First-principles data

MgAl2O4 spinel, bismuth substituting for magnesium | r2SCAN | nearest-neighbour Bi–O distance, charge state +3 2.00 Å | distance of the Bi atom from the lattice site, charge +3 0.01 Å | nearest-neighbour Bi–O distance, charge state 0 2.13 Å | distance of the Bi atom from the lattice site, charge 0 0.32 Å | nearest-neighbour Bi–O distance, charge state -1 2.16 Å | distance of the Bi atom from the lattice site, charge -1 0.43 Å